Computed values

MgZn₂Se₃ [Cmc2₁], (010) slab by r²SCAN -> surface energy 0.41 J/m2
Hf₂TaW₃ [P6₃/mmc], (20-21) slab by r²SCAN -> surface energy 3.02 J/m2
Sc₂MgN [R-3m], (01-18) slab by r²SCAN -> surface energy 1.14 J/m2
Nb₄PtZn₂ [Cmmm], (110) slab by r²SCAN -> surface energy 2.25 J/m2